hybrid DFT (HSE06) predicts that ZrTiSi2 in Amm2 (remark: doubtful: it includes the strain energy of another functional's geometry) has a relative energy E_rel (reference: Pmn21 structure) of 29.66 meV per atom.